Computed values

| Crystal | System | Functional | Remark | Quadrupole coupling C_Q of ⁷¹Ga [MHz] | Field-gradient asymmetry η |
|---|---|---|---|---|---|
| amorphous InGaZnO4 | Ga atom (bonded to 4 O; 2.89 Å from the defect) at an O vacancy (charge 0; the missing O was bonded to 3 In and 1 Ga; nearest metals In at 1.9 Å, In at 2.0 Å, In at 2.5 Å, Ga at 2.5 Å and Ga at 2.9 Å) | DFT (r2SCAN) | such values missed their lab check; a learned potential made the glass | -11.2 | 0.69 |